DFT results

trimolybdenum silicide (Pm-3n, no. 223), Cr3Si-type structure, in shear on (011) along [100], other stresses relaxed by PBEsol -> Cauchy shear stress τ under 21% shear deformation 21.0 GPa, Cauchy shear stress τ under 24.5% shear deformation 22.7 GPa
8-formula-unit BaTiO3 perovskite supercell with 3 Y substituted for Ba and 3 Al for Ti, one quasi-random cell, stress-free by PBEsol (remark: not checked against measurements) -> total energy minus the combined energy of 0.625 BaTiO3 and 0.375 YAlO3, each in the perovskite structure 383.3 meV per formula unit
monoclinic HfO2 (P21/c), Y on Hf's site next to interstitial H, charge -1, spin 1/2, about C1 symmetry, nucleus: O with 4 Hf at 2.12 to 2.29 Å, 2.13 Å from the atom with the most spin by r2SCAN on HSE06 geometries (remark: this charge is never the stable one) -> nuclear quadrupole coupling constant of ¹⁷O -0.35 MHz, Voronoi spin population of the atom 0.083 electrons
bare bixbyite In2O3(111), etch step ClF3(g) → ClF2 (on 1 In and 1 O) + F (on 2 In) (ClF3 breaking its Cl-F bond), 1.78 nm² cell by r2SCAN+rVV10 (remark: so low a frequency is only rough) -> TS imag. freq. (lower limit) 124 1/cm